First-principles data

HSE06@PBE run on HfSiC2 (R3m, #160), biaxial ε_∥ = +0.75%, (0001) plane finished: calculated VBM–CBM gap = 2.09 eV
rev-vdW-DF2 run on graphite (C) (P63/mmc, #194), biaxial ε_∥ = -1%, (0001) plane finished: lattice parameter a = 2.441 Å, unit cell dimension c = 6.625 Å, ρ_calc = 2.334 g/cm3, mean distance to the closest neighbouring atom = 1.409 Å, shortest center-to-vertex distance in the C coordination polyhedron = 1.409 Å, first-shell C bond distance (max.) = 1.409 Å; vs expt.: unstrained C (graphite, P63/mmc): a = 2.46, c = 6.7 Å (300 K), density = 2.22 g/cm³ (293 K)